Calculated properties

r2SCAN ΔSCF run on Ge, F–C defect pair (F_{i}–C_{Ge}), at the measured lattice, charge -1, atom: C with 4 Ge at 2.08 to 2.13 Å and 1 F at 2.67 Å, part of the defect (remark: such values missed their lab check; one k-point can split like atoms by about 0.3 eV) finished: C 1s core-level binding energy shift relative to substitutional C on the Ge site in charge state 0 = -0.42 eV, initial-state component of the C 1s XPS chemical shift, referenced to carbon substituting for germanium in the 0 charge state = -0.44 eV, core-hole screening contribution to the C 1s binding-energy shift with respect to substitutional C_Ge with charge 0 = 0.02 eV
transition-state theory on optB88-vdW//r2SCAN+rVV10 run on bare Cu(111) slab, reaction FC6H4NH2 → C6H5FN* + H* (by C-H scission), 0.88 nm² cell, gas at 10 Pa (remark: r2SCAN+rVV10 missed its lab check on sticking probabilities) finished: log10 of the forward rate constant from the adsorbed state (s⁻¹) at 250 °C = -1.0
CCSD(T)//ωB97X-D3(BJ) run on gas-phase DEA with rearrangement of the fragment anion (e⁻ + Zr(SH)2 → Zr(SH)⁻ + SH) (remark: not checked against measurements; a ground state's spin is unsure) finished: reaction threshold energy from thermochemistry at 0 K = 1.19 eV
PBEsol run on monoclinic (P21/c) ZrO2 with La on 12.5% of the cation sites, Ge on 6.25% of the cation sites and compensating vacancies on 3.12% of the O sites, stress-free, one quasi-random Zr26La4Ge2O62 cell finished: mean static dielectric constant at fixed strain = 21.3, lowest principal low-frequency permittivity at constant strain, electronic plus ionic = 18.1, intermediate principal value of the clamped static dielectric tensor = 22.4, largest principal low-frequency dielectric constant, clamped (fixed strain) = 23.3
PBE0-D3(BJ) run on the gas-phase reaction [In(SH)3]2 → 2 In(SH)3 (remark: not checked against measurements) finished: dissociation enthalpy at 298 K = 119.5 kJ mol⁻¹, ΔS of reaction at T = 298 K and p = 1 bar = 166 J/(mol K)
transition-state theory with Eckart tunneling on ωB97M-V//ωB97X-D3(BJ) run on the gas-phase protolysis SiH2Cl2 + HN(CH3)2 → SiH2ClN(CH3)2 + HCl (remark: this method missed its lab check on rates) finished: log10 k_HPL at 100 °C (k in cm³/molecule/s) = -15.5, log10 k_HPL at 200 °C (k in cm³/molecule/s) = -15.3, log10 k_HPL at 300 °C (k in cm³/molecule/s) = -15.1, log10 k_HPL at 400 °C (k in cm³/molecule/s) = -15.0
HSE06-D3(BJ)//r2SCAN+rVV10 run on fluorinated rutile SnO2 (110) facet with 9.3 × 10¹⁴ F atoms/cm², reaction Sn* + 4 F* + 4 Hacac(g) → Sn vacancy + Sn(acac)4(g) + 4 HF(g) at a top Sn atom (originally bonded to 5 O and 1 F), 1.29 nm² cell (remark: r2SCAN+rVV10 missed its lab check on which materials etch; sensitive to the slab's thickness) finished: overall energy of reaction per atom etched = 6.22 eV
r2SCAN+rVV10 run on single Zn atom on freestanding monolayer 1H-MoSe2 with one Mo and three adjacent Se atoms removed from the upper face (remark: not checked against measurements; leaving the opening costs more) finished: crossing barrier from the upper face to the lower face, with the landed adatom as initial state = 0.19 eV, bottom-to-top penetration barrier (E_b) from the as-landed adsorbed state = 0.07 eV
r2SCAN + Boltzmann transport with electron-phonon scattering run on α-ZrSi, axes b < c < a (remark: this method missed its lab check on Hall coefficients for a constant mean free path) finished: normal Hall coefficient at 295 K (low field along a, negative for n-type conduction) = -14.0 ×10⁻¹⁰ m³/C, ordinary R_H (B ∥ b, B → 0, 295 K) = -28.9 ×10⁻¹⁰ m³/C, R_H (ordinary, B → 0, B ∥ c, T = 295 K, negative if electron-like) = -6.58 ×10⁻¹⁰ m³/C, direction-averaged ordinary low-field Hall coefficient R_H at 295 K (negative for electrons) = -16.5 ×10⁻¹⁰ m³/C, phonon-limited μ_H at 295 K (from directional averages) = 85 cm2/V·s
r2SCAN run on N on O's site in amorphous InGaZnO4, charge +1, as N bonded to an O, with O bonded to In at 2.11 Å, In at 2.15 Å, and N bonded to Ga at 1.93 Å, Ga at 1.97 Å, In at 2.22 Å (remark: a learned potential made the glass) finished: O–N bond distance = 1.527 Å, highest harmonic vibrational frequency of the defect atoms (host fixed) = 776 1/cm, Bader charge of that O = -0.89 e, Bader charge of that N = -0.92 e
RPBE//rev-vdW-DF2 run on layer of N adatoms on the (110) surface of CoSi2 with mixed Co-Si termination, 1.21 nm² cell (remark: not checked against measurements; the surface itself rearranges; may be far too high, as forms that rebuild the surface were set aside) finished: E_form per adsorbate (mean, 14.0 nm⁻², N2(g) reference) = -0.02 eV, E_form per adsorbate (mean, 14.8 nm⁻², N2(g) reference) = -0.01 eV
LAK on r2SCAN geometries run on amorphous In-Ga-Zn oxide (In:Ga:Zn = 1:2:1), O atom (bonded to 1 In, 1 Ga and 1 Zn; 1.98 Å from the defect) at interstitial H (charge +1; as a hydroxyl; nearest metals Ga at 2.4 Å, Ga at 2.4 Å, Zn at 2.4 Å, Ga at 2.7 Å and Zn at 2.9 Å) (remark: such values missed their lab check; a learned potential made the glass) finished: ¹⁷O QCC (C_Q) = 3.96 MHz